formula	space group	case	method	remark	isotropic hf interaction constant a of ⁶⁹Ga [MHz]	dipolar hyperfine coupling T(⁶⁹Ga) (A∥ = A_iso + 2T) [MHz]
zinc-blende GaP	F-43m	Te on P's site next to a vacancy of Ga, charge +1, spin 3/2, about C3v symmetry, nucleus: Ga with 3 P at 2.34 to 2.35 Å and 1 Te at 2.68 Å, 4.58 Å from the atom with the most spin, mean of 3 alike	PBEsol on HSE06 geometries	the ground state is unsure; not a gapped ground state in this method; the isotropic part lacks core polarization	5.18	2.45
wurtzite GaN	P63mc	Li on Ga's site next to O on N's site, charge 0, spin 1/2, about Cs symmetry, nucleus: Ga with 4 N at 1.93 to 1.95 Å, 1.94 Å from the atom with the most spin	DD-PBE0 on HSE06 geometries	the isotropic part lacks core polarization	-94.1	-1.24
GaAs	-	Si–O complex (SiGa–OAs), charge -1, spin 1/2, about Cs symmetry, nucleus: Ga with 4 As at 2.44 to 2.46 Å, 4.37 Å from the atom with the most spin, mean of 2 alike	DD-PBE0 on HSE06 geometries	this charge is never the stable one; the isotropic part lacks core polarization	84.0	2.39
β-Ga2O3	C2/m	Li on Ga's site next to Sn on Ga's site, charge +1, spin 1, on the Ga site with 4 O at a mean 1.84 Å and the Ga site with 6 O at a mean 2.00 Å, about Cs symmetry, nucleus: Ga with 4 O at 1.82 to 1.86 Å, 3.31 Å from the atom with the most spin, mean of 2 alike	DD-PBE0 on HSE06 geometries	the isotropic part lacks core polarization	-6.79	0.27
c-In₂O₃	-	N–Ga complex (NO–GaIn), charge 0, spin 1/2, on the In site with 6 O at a mean 2.19 Å, about C1 symmetry, nucleus: Ga with 4 O at 1.97 to 2.25 Å and 1 N at 2.00 Å, part of the defect, 2.0 Å from the atom with the most spin	DD-PBE0 on HSE06 geometries	the isotropic part lacks core polarization	-119	-1.22
quartz (SiO₂)	P3₂21, #154	S–Ga complex (SO–GaSi), charge 0, spin 1/2, about C1 symmetry, nucleus: Ga with 3 O at 1.76 to 1.79 Å and 1 S at 2.34 Å, part of the defect, 2.34 Å from the atom with the most spin	HSE06 hybrid DFT	the isotropic part lacks core polarization	-40.6	-1.92
α-Al₂O₃	-	O–Ga complex (Oᵢ–Ga_Al), charge -1, spin 1/2, about C1 symmetry, nucleus: Ga with 6 O at 1.90 to 2.15 Å, part of the defect, 4.08 Å from the atom with the most spin	PBEsol on HSE06 geometries	this charge is never the stable one; the isotropic part lacks core polarization	-21.6	3.66
ordered Hf₀.₅Zr₀.₅O₂	Pc, #7	Ga–Ga complex (GaHf–GaHf), polar orthorhombic phase, Hf and Zr in alternate (001) planes, charge -1, spin 1/2, about C1 symmetry, nucleus: Ga with 4 O at 1.90 to 1.97 Å, part of the defect, 2.7 Å from the atom with the most spin	PBEsol on HSE06 geometries	this charge is never the stable one; the isotropic part lacks core polarization	-15.0	0.41